Calculated properties

Q: What does RPBE give for the OH/cubic TaN(100) adsorption system (bare surface, distorted) (coverage 0.65 × 10¹⁴ cm⁻², molecular state) (remark: the thin slab distorts; the surface is metastable, as it has a lower form)?
A: The shortest interfacial O-Ta bond, adsorbate O to substrate Ta is 1.97 Å.